According to DFT (r2SCAN), monoclinic Sc₇TaPt₂Pd₄Zn₂ (Cm, #8) (intermediate defect pair) has a shortest Ta–Ta distance of 4.597 Å.